Computed values

| compound | symmetry | system | method | remark | result |
|---|---|---|---|---|---|
| interstitial O near the interface of amorphous HfO2 on amorphous In2O3 | - | 6.9 Å into the amorphous In2O3 from interface 1, bonded to 2 O at charge +2, bonded to 4 In at charge -2 | HISS | one site in one model; the glass itself may hold the carrier; its depth differs with its charge; the same calculation in HSE06 missed its lab check | transition level above valence band of amorphous In2O3 (0/-2) 2.44 eV |
| short-circuited V(001)/PbZr0.5Ti0.5O3(001)/V(001) capacitor with a tetragonal P4mm film | - | 16 cation planes thick, ending in (Zr,Ti)O2 below and PbO above, ordered alloy, bcc V strained to fit the film, single domain, polarized toward the top interface | LDA on r2SCAN+rVV10 geometries | the same calculation in HSE06 missed its lab check; the electrode is strained by up to 5.3%; a band edge is near the Fermi level in r2SCAN+rVV10, so carriers may spill into the film | electron barrier (interface that the polarization points away from) 0.02 eV; electron barrier (interface that the polarization points toward) 0.44 eV; hole barrier (interface that the polarization points away from) 2.31 eV; hole barrier (interface that the polarization points toward) 1.90 eV |
| hydroxylated alpha-Al2O3 (0001) carrying 15.3 × 10¹⁴ bridging OH/cm² | - | band of the symmetric C-H stretch of CH2 bonded to two C (one mode per cell) at the reacting site after the step Ru(chd)(CO)3 → Ru(chd)(CO)2* + CO (chd = 1,3-cyclohexadiene), 1.4 nm² cell | r2SCAN+rVV10 | such values missed their lab check in r2SCAN+rVV10; the product may have lower forms | harmonic wavenumber 2999 cm-1; anharmonic wavenumber (Morse estimate) 2864 cm-1; harmonic wavenumber with D in place of H 2186 cm-1 |
| amorphous multicomponent oxide with In, Ga and Zn cations in a mole ratio of 1:3:6 | - | Ga atom (bonded to 4 O at 1.82 to 1.87 Å) (the lower in coupling of 2 such), defect-free, quenched sample 8 | HSE06 on r2SCAN geometries | such values missed their lab check; a learned potential made the glass | quadrupole coupling C_Q of ⁷¹Ga 10.6 MHz |
| amorphous Ga-Zn-O with Ga:Zn = 1:2 | - | O atom (bonded to 1 Ga and 2 Zn; 3.61 Å from the defect) at an O vacancy holding two H (charge +2; as one H on metal and a hydroxyl; the missing O was bonded to 4 Zn; nearest metals Zn at 1.8 Å, Zn at 1.9 Å, Zn at 2.1 Å, Zn at 2.4 Å and Zn at 3.4 Å) | DFT-r2SCAN | not checked against measurements; a learned potential made the glass; without the cell's charged background, about 0.2 eV higher per unit of positive charge; with the core hole its sign may differ | initial-state O 1s binding-energy shift (relative to its element's mean in the defect-free film) -0.09 eV; initial-state O 1s binding-energy shift (relative to the same atom without the defect) 0.04 eV |
| amorphous indium gallium oxide (3:1 In:Ga) with one O replaced by F | - | at an O site originally bonded to Ga at 1.82 Å, In at 2.23 Å, In at 2.24 Å | HSE06 (relaxed in HSE06) | a learned potential made the glass; not checked against measurements; one site in one model | Fermi level, counted upwards from the conduction band minimum, at which the ion takes two electrons and parts into a neutral O vacancy and a distant ion (charge +1) 0.94 eV |
| 4H-silicon carbide | - | (Sc_Si + C_i) complex, 4H polytype, charge -2, spin 1/2, on the quasi-cubic site of Si, about Cs symmetry, nucleus: C with 4 Si at 1.85 to 1.90 Å, 2.89 Å from the atom with the most spin, mean of 2 alike | PBEsol on HSE06 geometries | - | isotropic ¹³C hyperfine coupling a 9.73 MHz; axial ¹³C hyperfine coupling b (A∥ = a + 2b) 1.13 MHz; net spin on the atom (in its Voronoi cell) 0.011 electrons |
| ScAl7N8 | Cm | Gd_Sc, an ordered alloy | DD-RSH-CAM | 4f levels left out | transition level above valence band (+1/0) 1.16 eV; transition level below conduction band (+1/0) 4.85 eV |
| nickel germanide (NiGe) | Pnma | MnP-type structure, axes b < a < c, in tension along [100], other stresses relaxed | DFT-r2SCAN | - | shortest Ni-Ni distance (among the unstrained crystal's neighbours, at the highest stress) 2.61 Å; longest Ni-Ni distance (among the unstrained crystal's neighbours, at the highest stress) 3.37 Å; shortest Ni-Ge distance (among the unstrained crystal's neighbours, at the highest stress) 2.42 Å; longest Ni-Ge distance (among the unstrained crystal's neighbours, at the highest stress) 2.53 Å |
| zinc-blende ZnS(110) with H2S at 1:1 to the top-layer Zn, one third of it dissociated into SH and H | - | etch step *Zn + *SH + HI(g) → *Zn-I + H2S(g) (HI turning SH into H2S), 1.22 nm² cell | rev-vdW-DF2//r2SCAN+rVV10 | not checked against measurements; includes a rearrangement after desorption | desorption energy of the gaseous product -0.45 eV |
| clean Mo(110) | - | band of the umbrella of CH3 bonded to three Mo (mixed with the antisymmetric deformation of CH3 bonded to three Mo; one mode per cell) at the reacting site after the step InMe3 → InMe2* + Me*, 1.1 nm² cell | r2SCAN+rVV10 | not checked against measurements; the product may have lower forms | infrared intensity (per cell, field normal to the surface) 9.6 km/mol |
| Si adatom on Cu(110) | - | 1.8 Si atoms/nm², most stable site | rev-vdW-DF2 | - | largest displacement of a host atom 0.15 Å; strain energy of the host lattice 0.13 eV |